First-principles data

* 4H-silicon carbide (P6_3mc, No. 186), La-on-Si substitution, 4H, Si(k) site, neutral charge state, 1 unpaired electron, defect concentration 1 × 10²⁰ cm⁻³: HSE06 (partly with r²SCAN force constants) + T-matrix and Boltzmann transport (remark: the same calculation in r2SCAN missed its lab check; leaves out scattering by the defect's spin or reorientation; from a small supercell, whose images affect the defect strongly; the force constants are rough) κ_L (⊥ c, 300 K) 123 W/m-K, c-axis lattice thermal conductivity κ_L at 300 K 115 W/m-K